| compound | symmetry | functional | electronic density of states at the Fermi level N(EF) [per eV per atom] |
|---|---|---|---|
| Y3RuZn2 | Cmmm, orthorhombic | r2SCAN meta-GGA | 0.61 |